Simulation summary

tetragonal MgF2, Ho_Mg, defect formation energy minimized over growth conditions; r2SCAN with HSE06 band edges (remark: further charges may be stable); formation energy E_f of the defect with charge +1 for a Fermi level at the top of the valence band: -5.74 eV
AuInS (P21/c), In vacancy, in the growth that favours it most; r2SCAN with HSE06 band edges; formation energy E_f of the defect with charge +1 for a Fermi level at the top of the valence band: 3.28 eV; formation energy E_f of the defect with charge 0 for a Fermi level at the top of the valence band: 3.58 eV; formation energy E_f of the defect with charge -1 for a Fermi level at the top of the valence band: 4.52 eV